Computed values

van der Waals stack of 5 WSe2 sheets in the order AbA, BcB, AbA, CaC, AbA, anion positions in capital letters, lowest atomic plane first by LDA (remark: not checked against measurements) => site-averaged electrostatic potential difference φ_2 − φ_1 (layers indexed bottom to top) -49.5 mV, site-averaged electrostatic potential difference φ_3 − φ_2 (layers indexed bottom to top) 62.7 mV, site-averaged electrostatic potential difference φ_4 − φ_3 (layers indexed bottom to top) 63.8 mV, site-averaged electrostatic potential difference φ_5 − φ_4 (layers indexed bottom to top) -76.1 mV
AbA-BcB-AbA-BcB-AbA-stacked 5-layer MoS2, anion positions in capital letters, lowest atomic plane first by LDA (remark: not checked against measurements) => site-averaged electrostatic potential difference φ_2 − φ_1 (layers indexed bottom to top) -66.5 mV, site-averaged electrostatic potential difference φ_3 − φ_2 (layers indexed bottom to top) 78.3 mV, site-averaged electrostatic potential difference φ_4 − φ_3 (layers indexed bottom to top) -78.3 mV, site-averaged electrostatic potential difference φ_5 − φ_4 (layers indexed bottom to top) 66.5 mV
van der Waals stack of 4 WS2 monolayers in the sequence AbA–BaB–AbA–BaB, anion positions in capital letters, lowest atomic plane first by r2SCAN+rVV10 (remark: not checked against measurements) => site-averaged electrostatic potential difference φ_2 − φ_1 (layers indexed bottom to top) 6.9 mV, upward e⁻ transfer (layer 1 → layer 2) -0.06 ×10¹² cm⁻², site-averaged electrostatic potential difference φ_3 − φ_2 (layers indexed bottom to top) 0.0 mV, upward e⁻ transfer (layer 2 → layer 3) 0.00 ×10¹² cm⁻², site-averaged electrostatic potential difference φ_4 − φ_3 (layers indexed bottom to top) -6.9 mV, upward e⁻ transfer (layer 3 → layer 4) 0.06 ×10¹² cm⁻²
5-layer stack of BN in Ab Ba Ac Ba Ab stacking, anion positions in capital letters, lowest atomic plane first by rev-vdW-DF2 (remark: not checked against measurements) => site-averaged electrostatic potential difference φ_2 − φ_1 (layers indexed bottom to top) 30.8 mV, site-averaged electrostatic potential difference φ_3 − φ_2 (layers indexed bottom to top) 134.0 mV, site-averaged electrostatic potential difference φ_4 − φ_3 (layers indexed bottom to top) -134.0 mV, site-averaged electrostatic potential difference φ_5 − φ_4 (layers indexed bottom to top) -30.8 mV